Calculated properties

LDA on r2SCAN+rVV10 geometries predicts that a substrate-free ZrO2 film with a thickness of 2 cation layers, cut parallel to the (111) plane of the polar Pca21 crystal (polar axis: c, adsorbates: none) (remark: not checked against measurements; includes the effect of the field from its faces' net charge) has an excess energy per surface area (mean of both faces, relative to the crystal) of 1.409 J/m² and an energy relative to the bulk monoclinic (P21/c) phase of 1045.9 meV per cation.